Simulation summary

Compound & Symmetry & Theory & Remark & Highest zone-center phonon frequency [cm⁻¹] \\
\hline
InGaAsBi & Pmm2, #25 & PET-MAD-S 1.6 (machine-learned potential) & without LO-TO splitting & 216 \\
SnWO$_{5}$ & Pmn2$_{1}$, #31 & PBEsol & without LO-TO splitting & 970 \\